Simulation summary

With DFT-PBEsol, we obtain for the point defect Au_{Y}[0] in Y2AuIn8 (Cmmm, orthorhombic) (vs. pure elements, 33 atoms/cell) an E_form of 2.0 eV. Calculations on the point defect V_{Zr}[0] (20-fold site) in ZrCuAl2 (C2/m, monoclinic) (vs. pure elements, 36 atoms/cell) with hybrid DFT (HSE06) (remark: doubtful: it includes the strain energy of another functional's geometry) yield an E_form of 3.2 eV. Calculations on the point defect Se_{S}[0] in a sheet of ZnPSeS2 (vs. pure elements, 30 atoms/cell) with DFT (r2SCAN) yield an E_form of 0.3 eV. Calculations on the point defect V_{Ca}[0] in Ca2ZrPd9 (P4/mmm, tetragonal) (vs. pure elements, 24 atoms/cell) with r2SCAN+SOC (remark: doubtful: it includes the strain energy of another functional's geometry) yield an E_form of 3.9 eV. With HSE06+D3(BJ), we obtain for the point defect V_{Te}[0] in Sn2S3Te (P3m1, trigonal) (vs. pure elements, 24 atoms/cell) (remark: doubtful: it includes the strain energy of another functional's geometry) an E_form of 1.1 eV. With DFT-PBEsol, we obtain for the point defect V_{Ge}[0] (9-fold site) in Ti5Ge3 (Fmmm, orthorhombic) (32-atom host supercell, Ti-rich regime) an E_form of 1.2 eV. Calculations on a neutral Zn-on-Mg antisite (site 1 of 2) in Mg4CdZnO6 (C2/m) (24-atom cell, from the pure elements) with hybrid DFT (HSE06) (remark: doubtful: it includes the strain energy of another functional's geometry) yield an E_form of 2.8 eV. With PET-OMAD-S (machine-learned potential), we obtain for the point defect V_{Mg}[0] (site 2 of 3) in CaMg5Se6 (C2/m, monoclinic) (vs. pure elements, 36 atoms/cell) an E_form of 3.8 eV. Calculations on the point defect Al_{Ga}[0] in In3Ga2AlAs6 (Pmm2, orthorhombic) (vs. pure elements, 24 atoms/cell) with SevenNet-0 (machine-learned potential) yield an E_form of -0.4 eV. With DFT (r2SCAN), we obtain for a neutral Zn vacancy (site 1 of 7) in MgZn7SeTe7 (Cm) (32-atom cell, from the pure elements) an E_form of 2.6 eV. With optB88-vdW, we obtain for the point defect H_{i}[0] in In5Sn2 (C2/m, monoclinic) (28-atom host supercell, In-rich regime) (remark: doubtful: it includes the strain energy of another functional's geometry) an E_form of 1.1 eV. Calculations on a neutral Hf vacancy (site 2 of 3) in YHf5N6 (C2/m) (36-atom cell, from the pure elements) with DFT (r2SCAN) (remark: doubtful) yield an E_form of 1.5 eV. Calculations on the point defect V_{La}[0] in La3IrIn3Sn2 (P31m, trigonal) (vs. pure elements, 27 atoms/cell) with hybrid DFT (HSE06) (remark: doubtful: it includes the strain energy of another functional's geometry) yield an E_form of 3.5 eV. Calculations on the point defect V_{Ge}[0] in InGeBr3 (P-1, triclinic) (vs. pure elements, 30 atoms/cell) with hybrid DFT (HSE06) (remark: doubtful: it includes the strain energy of another functional's geometry) yield an E_form of -0.6 eV. Calculations on the point defect Mg_{Ag}[0] in Mg5AgIn4 (P4/mmm, tetragonal) (vs. pure elements, 40 atoms/cell) with PET-OMAD-S (machine-learned potential) yield an E_form of 0.7 eV. With hybrid DFT (HSE06), we obtain for the point defect In_{Cu}[0] (site 2 of 2) in Cu6InGa (P-6m2, hexagonal) (vs. pure elements, 24 atoms/cell) (remark: doubtful: it includes the strain energy of another functional's geometry) an E_form of 0.9 eV. Calculations on the point defect V_{Hf}[0] in B33 HfPt (24-atom host supercell, Hf-rich regime) with DFT (r2SCAN) yield an E_form of 4.0 eV. Calculations on a neutral Cr-on-Nb antisite in Nb2MoCrN4 (C2/m) (32-atom cell, from the pure elements) with DFT-PBEsol yield an E_form of 1.5 eV. Calculations on the point defect Li_{i}[0] in Ca5MgS6 (C2/m, monoclinic) (vs. pure elements, 36 atoms/cell) with DFT (r2SCAN) yield an E_form of 1.2 eV. Calculations on the point defect V_{Ca}[0] in CaIn5O8 (F-43m, cubic) (vs. pure elements, 56 atoms/cell) with AM05 (remark: doubtful: it includes the strain energy of another functional's geometry) yield an E_form of 4.6 eV. With DFT (r2SCAN), we obtain for the point defect O_{i}[0] in In4AlN2As3 (P1, triclinic) (vs. pure elements, 30 atoms/cell) an E_form of -1.7 eV. With DFT (r2SCAN), we obtain for a neutral Mo vacancy (next to 2 Mo, 5 Se and 1 Te) in Mo2Se3Te (Pm) (24-atom cell, from the pure elements) (remark: doubtful: it includes the strain energy of another functional's geometry) an E_form of 2.9 eV. With DFT (r2SCAN), we obtain for the point defect V_{In}[0] in BiInNi2O6 (R3, rhombohedral) (vs. pure elements, 40 atoms/cell) (remark: doubtful: the cells may be in different spin or electronic states, so their differences needn't come from the stated change) an E_form of 3.6 eV. Calculations on the point defect Ga_{Mn}[0] in MnAu2Ga (Pmmm, orthorhombic) (vs. pure elements, 32 atoms/cell) with PET-OMat-S (machine-learned potential) yield an E_form of 0.0 eV. With OFR2, we obtain for the point defect C_{i}[0] in Nb3W5 (Im-3m, cubic) (32-atom host supercell, W-rich regime) (remark: doubtful: it includes the strain energy of another functional's geometry) an E_form of 0.4 eV. Calculations on a neutral Al vacancy in Pd5Al2 (P-1) (28-atom cell, Al-rich) with DFT (LDA) (remark: doubtful: it includes the strain energy of another functional's geometry) yield an E_form of 3.7 eV. With SG4, we obtain for a neutral Mo vacancy (next to 4 Nb and 4 Ta) in TaNb3Mo4 (Pmmm) (32-atom cell, from the pure elements) (remark: doubtful: it includes the strain energy of another functional's geometry) an E_form of 3.6 eV. With r2SCAN+rVV10, we obtain for the point defect W_{Mo}[0] (site 1 of 2) in WMo3Se8 (Imm2, orthorhombic) (vs. pure elements, 24 atoms/cell) an E_form of 0.4 eV. Calculations on the point defect Se_{Te}[0] (next to 3 W) in WMoSe2Te2 (Pmm2, orthorhombic) (vs. pure elements, 24 atoms/cell) with hybrid DFT (HSE06) (remark: doubtful: it includes the strain energy of another functional's geometry) yield an E_form of -0.7 eV. Calculations on the point defect Si_{Ag}[0] in BaAgSi (Immm, orthorhombic) (vs. pure elements, 24 atoms/cell) with SevenNet-0 (machine-learned potential) yield an E_form of 0.0 eV. With PET-OMat-S (machine-learned potential), we obtain for the point defect B_{i}[0] in NbCr2Se6 (C2/m, monoclinic) (vs. pure elements, 27 atoms/cell) (remark: doubtful: it includes the strain energy of another functional's geometry) an E_form of 1.0 eV. With SCAN+rVV10, we obtain for the point defect V_{Se}[0] (site 2 of 4) in Sn2PtS2Se4 (P3m1, trigonal) (vs. pure elements, 36 atoms/cell) (remark: doubtful: it includes the strain energy of another functional's geometry) an E_form of 1.4 eV.